compound  system  functional  remark  result
amorphous Si3N4 with 4.3 NH2 and 4.3 NH per nm², carrying the product of N-H* + Ru(acac)3 → N-Ru(acac)2* + Hacac  H2 adsorbed, 2.33 nm² cell  transition-state theory on optB88-vdW//r²SCAN+rVV10  not checked against measurements; one patch of a glass that a learned potential made; the slab has a lower form  activation energy of non-dissociative desorption at 250 °C (Arrhenius) 0.02 eV; log10 of the first-order rate constant for molecular desorption in s⁻¹ at 150 °C 12.5; log10 of the first-order rate constant for molecular desorption in s⁻¹ at 250 °C 12.6; log10 of the first-order rate constant for molecular desorption in s⁻¹ at 350 °C 12.6; log10 of the first-order rate constant for molecular desorption in s⁻¹ at 450 °C 12.6
amorphous SiO2 with 4.1×10¹⁴ OH/cm²  bis(ethylcyclopentadienyl)ruthenium adsorbed on a full inhibitor layer of (tert-butyl)(dimethylamino)dimethylsilane (bound by SiMe2(tBu)(NMe2) + H* → SiC6H15* + C2H7N; 2.1 per nm²), less one molecule per cell,, lateral cell area: 1.45 nm²  transition-state theory on optB88-vdW//r²SCAN+rVV10  not checked against measurements; one patch of a glass that a learned potential made; the slab has a lower form; with estimated vibrations  activation energy of non-dissociative desorption at 250 °C (Arrhenius) 1.14 eV; log10 of the first-order rate constant for molecular desorption in s⁻¹ at 150 °C 4.7; log10 of the first-order rate constant for molecular desorption in s⁻¹ at 250 °C 7.3; log10 of the first-order rate constant for molecular desorption in s⁻¹ at 350 °C 9.0
pristine W(110)  MoCl5 adsorbed on a full inhibitor layer of acetone (bound by acetone → C3H5O* + ½ H2; 4.7 per nm²), less one molecule per cell,, lateral cell area: 1.48 nm²  transition-state theory on r²SCAN+rVV10  not checked against measurements; the inhibitors move aside, over an unknown barrier; with estimated vibrations  activation energy of non-dissociative desorption at 400 °C (Arrhenius) 2.86 eV; log₁₀ of the Arrhenius prefactor for desorption of the intact molecule, in s⁻¹, at 400 °C 18.7; log10 of the first-order rate constant for molecular desorption in s⁻¹ at 250 °C -8.9; log10 of the first-order rate constant for molecular desorption in s⁻¹ at 400 °C -2.8; log10 of the first-order rate constant for molecular desorption in s⁻¹ at 550 °C 1.1
disordered RuO2 layer on Ru(0001), with 3.8 OH per nm² (a model of ruthenium's native oxide)  tetrakis(dimethylamido)molybdenum adsorbed, 1.57 nm² cell  transition-state theory on r²SCAN+rVV10  not checked against measurements; includes a change of the surface's moments; includes a rearrangement of the surface; one patch of a glass that a learned potential made  activation energy of non-dissociative desorption at 250 °C (Arrhenius) 3.65 eV; log₁₀ of the Arrhenius prefactor for desorption of the intact molecule, in s⁻¹, at 250 °C 21.8; log10 of the first-order rate constant for molecular desorption in s⁻¹ at 150 °C -21.8; log10 of the first-order rate constant for molecular desorption in s⁻¹ at 250 °C -13.4; log10 of the first-order rate constant for molecular desorption in s⁻¹ at 350 °C -7.8; log10 of the first-order rate constant for molecular desorption in s⁻¹ at 450 °C -3.8
bare Cu(111)  tetrakis(dimethylamido)hafnium adsorbed on a full inhibitor layer of 1,3-diisopropylimidazol-2-ylidene (bound by IiPr → IiPr*; 1.3 per nm²), less one molecule per cell,, 1.48 nm² cell  transition-state theory on optB88-vdW//r²SCAN+rVV10  not checked against measurements; with estimated vibrations  activation energy of non-dissociative desorption at 250 °C (Arrhenius) 1.24 eV; log10 of the first-order rate constant for molecular desorption in s⁻¹ at 150 °C 7.5; log10 of the first-order rate constant for molecular desorption in s⁻¹ at 250 °C 10.4; log10 of the first-order rate constant for molecular desorption in s⁻¹ at 350 °C 12.3
θ-TaN(0001), with a full layer of NH in the places of the next N  MoO2Cl2 adsorbed, 0.89 nm² cell  transition-state theory on rev-vdW-DF2//r²SCAN+rVV10  not checked against measurements; crowded by its periodic images; its electronic state is in doubt; the adsorbed molecule is an ion  activation energy of non-dissociative desorption at 250 °C (Arrhenius) 0.57 eV; log10 of the first-order rate constant for molecular desorption in s⁻¹ at 150 °C 9.2; log10 of the first-order rate constant for molecular desorption in s⁻¹ at 250 °C 10.5; log10 of the first-order rate constant for molecular desorption in s⁻¹ at 350 °C 11.4; log10 of the first-order rate constant for molecular desorption in s⁻¹ at 450 °C 12.0
pristine Ru(10-10)  MoO2Cl2 adsorbed on a full inhibitor layer of aniline (bound by aniline → C6H6N* + ½ H2; 3.3 per nm²), lateral cell area: 0.92 nm²  transition-state theory on rev-vdW-DF2//r²SCAN+rVV10  not checked against measurements; its electronic state is in doubt; r2SCAN+rVV10's magnetism here may be an artefact; the inhibitors move aside, over an unknown barrier; with estimated vibrations  activation energy of non-dissociative desorption at 400 °C (Arrhenius) 0.87 eV; log10 of the first-order rate constant for molecular desorption in s⁻¹ at 250 °C 8.9; log10 of the first-order rate constant for molecular desorption in s⁻¹ at 400 °C 10.8; log10 of the first-order rate constant for molecular desorption in s⁻¹ at 550 °C 12.0
TiN(100) (clean surface)  WOCl4 adsorbed on a full inhibitor layer of aniline (bound by aniline → C6H6N* + ½ H2; 4.5 per nm²), less one molecule per cell,, lateral cell area: 1.78 nm²  transition-state theory on optB88-vdW//r²SCAN+rVV10  not checked against measurements; with estimated vibrations  activation energy of non-dissociative desorption at 400 °C (Arrhenius) 3.23 eV; log10 of the first-order rate constant for molecular desorption in s⁻¹ at 250 °C -12.4; log10 of the first-order rate constant for molecular desorption in s⁻¹ at 400 °C -5.4; log10 of the first-order rate constant for molecular desorption in s⁻¹ at 550 °C -1.0
hydroxylated monoclinic HfO2(-111), with 2.3 terminal OH and 2.3 bridging OH per nm²  butanethiol adsorbed, 1.31 nm² cell  transition-state theory on HSE06-D3(BJ)//r²SCAN+rVV10  not checked against measurements  activation energy of non-dissociative desorption at 250 °C (Arrhenius) 1.26 eV; log10 of the first-order rate constant for molecular desorption in s⁻¹ at 150 °C 3.0; log10 of the first-order rate constant for molecular desorption in s⁻¹ at 250 °C 5.9; log10 of the first-order rate constant for molecular desorption in s⁻¹ at 350 °C 7.8; log10 of the first-order rate constant for molecular desorption in s⁻¹ at 450 °C 9.2
(2×1)-reconstructed Si(100) with each dimer capped by one NH2 and one H (NH2 groups all on the same side of the row)  HfCl4 adsorbed on a full inhibitor layer of butanethiol (bound by BuSH + NH2* → C4H9S* + NH3; 3.4 per nm²), lateral cell area: 1.18 nm²  transition-state theory on r²SCAN+rVV10  not checked against measurements; with estimated vibrations  activation energy of non-dissociative desorption at 250 °C (Arrhenius) 0.83 eV; log₁₀ of the Arrhenius prefactor for desorption of the intact molecule, in s⁻¹, at 250 °C 17.0; log10 of the first-order rate constant for molecular desorption in s⁻¹ at 150 °C 7.1; log10 of the first-order rate constant for molecular desorption in s⁻¹ at 250 °C 9.0; log10 of the first-order rate constant for molecular desorption in s⁻¹ at 350 °C 10.3
amorphous MoO3, OH coverage 4.1 nm⁻² (native MoOx model)  MoCl5 adsorbed on a full inhibitor layer of pyridine (bound by pyridine → C5H4N* + H*; 2.0 per nm²), less one molecule per cell,, lateral cell area: 1.46 nm²  transition-state theory on r²SCAN+rVV10  not checked against measurements; its electronic state is in doubt; one patch of a glass that a learned potential made; with estimated vibrations  activation energy of non-dissociative desorption at 400 °C (Arrhenius) 1.86 eV; log₁₀ of the Arrhenius prefactor for desorption of the intact molecule, in s⁻¹, at 400 °C 17.8; log10 of the first-order rate constant for molecular desorption in s⁻¹ at 250 °C -0.1; log10 of the first-order rate constant for molecular desorption in s⁻¹ at 400 °C 3.9; log10 of the first-order rate constant for molecular desorption in s⁻¹ at 550 °C 6.4
amorphous InGaZnO4 with 6.9×10¹⁴ OH/cm²  tetrakis(ethylmethylamido)hafnium adsorbed, lateral cell area: 2.33 nm²  transition-state theory on rev-vdW-DF2//r²SCAN+rVV10  not checked against measurements; includes a rearrangement of the surface; one patch of a glass that a learned potential made; the adsorbed molecule has a nearly broken bond; the slab has a lower form  activation energy of non-dissociative desorption at 250 °C (Arrhenius) 2.12 eV; log10 of the first-order rate constant for molecular desorption in s⁻¹ at 150 °C -3.0; log10 of the first-order rate constant for molecular desorption in s⁻¹ at 250 °C 1.9; log10 of the first-order rate constant for molecular desorption in s⁻¹ at 350 °C 5.2; log10 of the first-order rate constant for molecular desorption in s⁻¹ at 450 °C 7.5
amorphous Al2O3 with 7.2×10¹⁴ OH/cm²  bis(acetylacetonato)dioxomolybdenum adsorbed on a full inhibitor layer of bis(dimethylamino)dimethylsilane (bound by SiMe2(NMe2)2 + H* → SiC4H12N* + C2H7N; 1.8 per nm²), less one molecule per cell,, lateral cell area: 1.11 nm²  transition-state theory on rev-vdW-DF2//r²SCAN+rVV10  not checked against measurements; crowded by its periodic images; one patch of a glass that a learned potential made; the slab has a lower form; with estimated vibrations  activation energy of non-dissociative desorption at 250 °C (Arrhenius) 1.64 eV; log10 of the first-order rate constant for molecular desorption in s⁻¹ at 150 °C 1.9; log10 of the first-order rate constant for molecular desorption in s⁻¹ at 250 °C 5.7; log10 of the first-order rate constant for molecular desorption in s⁻¹ at 350 °C 8.2
pristine Pt(111)  bis(acetylacetonato)dicarbonylruthenium adsorbed, lateral cell area: 1.67 nm²  transition-state theory on optB88-vdW//r²SCAN+rVV10  not checked against measurements; its electronic state is in doubt; the adsorbed molecule has a nearly broken bond  activation energy of non-dissociative desorption at 250 °C (Arrhenius) 2.32 eV; log10 of the first-order rate constant for molecular desorption in s⁻¹ at 150 °C -6.5; log10 of the first-order rate constant for molecular desorption in s⁻¹ at 250 °C -1.2; log10 of the first-order rate constant for molecular desorption in s⁻¹ at 350 °C 2.4; log10 of the first-order rate constant for molecular desorption in s⁻¹ at 450 °C 4.9
pristine Mo(110)  MoF6 adsorbed on a full inhibitor layer of trimethoxy(propyl)silane (bound by Si(nPr)(OMe)3 → SiC5H13O2* + CH2O* + ½ H2; 2.0 per nm²), lateral cell area: 1.54 nm²  transition-state theory on optB88-vdW//r²SCAN+rVV10  not checked against measurements; it binds more strongly between the inhibitors; the adsorbed precursor is ionized, so this holds only at about one per cell; with estimated vibrations  activation energy of non-dissociative desorption at 400 °C (Arrhenius) 1.89 eV; log10 of the first-order rate constant for molecular desorption in s⁻¹ at 250 °C -2.9; log10 of the first-order rate constant for molecular desorption in s⁻¹ at 400 °C 1.2; log10 of the first-order rate constant for molecular desorption in s⁻¹ at 550 °C 3.8
Si0.5Ge0.5(100) with Si-OH and Ge-H on every dimer, zigzagging between the two sides of the row  HfCl4 adsorbed, lateral cell area: 1.22 nm²  transition-state theory on ωB97M-V//r²SCAN+rVV10  not checked against measurements; one random arrangement of the alloy  activation energy of non-dissociative desorption at 250 °C (Arrhenius) 1.24 eV; log10 of the first-order rate constant for molecular desorption in s⁻¹ at 150 °C 2.3; log10 of the first-order rate constant for molecular desorption in s⁻¹ at 250 °C 5.2; log10 of the first-order rate constant for molecular desorption in s⁻¹ at 350 °C 7.1; log10 of the first-order rate constant for molecular desorption in s⁻¹ at 450 °C 8.4
amorphous WO3 surface bearing 4.1 OH groups per square nanometer, a model of the native oxide on W metal  MoO2Cl2 adsorbed on a full inhibitor layer of trimethoxy(propyl)silane (bound by Si(nPr)(OMe)3 + H* → SiC5H13O2* + CH4O; 2.0 per nm²), lateral cell area: 1.46 nm²  transition-state theory on ωB97M-V//r²SCAN+rVV10  not checked against measurements; one patch of a glass that a learned potential made; with estimated vibrations  activation energy of non-dissociative desorption at 400 °C (Arrhenius) 0.70 eV; log10 of the first-order rate constant for molecular desorption in s⁻¹ at 250 °C 11.1; log10 of the first-order rate constant for molecular desorption in s⁻¹ at 400 °C 12.6
hydroxylated monoclinic ZrO2(-111), with 4.5 bridging OH per nm², carrying the product of O-H* + MoO2(acac)2 → O-MoO2(acac)* + Hacac  H2 adsorbed, lateral cell area: 1.33 nm²  transition-state theory on r²SCAN+rVV10  not checked against measurements  activation energy of non-dissociative desorption at 250 °C (Arrhenius) 0.08 eV; log₁₀ of the Arrhenius prefactor for desorption of the intact molecule, in s⁻¹, at 250 °C 13.7; log10 of the first-order rate constant for molecular desorption in s⁻¹ at 150 °C 12.7; log10 of the first-order rate constant for molecular desorption in s⁻¹ at 250 °C 12.9; log10 of the first-order rate constant for molecular desorption in s⁻¹ at 350 °C 13.1; log10 of the first-order rate constant for molecular desorption in s⁻¹ at 450 °C 13.1
bare Rh(111)  HfCl4 adsorbed on a full inhibitor layer of aniline (bound by aniline → C6H6N* + ½ H2; 3.0 per nm²), 0.99 nm² cell  transition-state theory on optB88-vdW//r²SCAN+rVV10  not checked against measurements; its electronic state is in doubt; r2SCAN+rVV10's magnetism here may be an artefact; with estimated vibrations  activation energy of non-dissociative desorption at 250 °C (Arrhenius) 1.18 eV; log10 of the first-order rate constant for molecular desorption in s⁻¹ at 150 °C 3.4; log10 of the first-order rate constant for molecular desorption in s⁻¹ at 250 °C 6.1; log10 of the first-order rate constant for molecular desorption in s⁻¹ at 350 °C 7.9